Simulation summary

Formula & Symmetry & Functional & Remark & Result \\
\hline
PdCaSeO6 & P312 & DFT (r2SCAN) & signs depend on the cell's orientation & piezoelectric stress coefficient (e14) 0.07 C/m²; piezoelectric stress coefficient (e22) -0.27 C/m² \\
cubic spinel In5AgS8 & F-43m & DFT (r2SCAN) & signs depend on the cell's orientation & piezoelectric stress coefficient (e14) -0.14 C/m² \\
Sr3Ca3As4P2 & P-62m & r2SCAN+rVV10 and r2SCAN & signs depend on the cell's orientation & piezoelectric stress coefficient (e11) -0.15 C/m² \\
PdAg3F7 & Cm & DFT (r2SCAN) & signs depend on the cell's orientation & piezoelectric stress coefficient (e31) -0.10 C/m²; piezoelectric stress coefficient (e32) 0.00 C/m²; piezoelectric stress coefficient (e33) -0.31 C/m²; piezoelectric stress coefficient (e35) 0.19 C/m² \\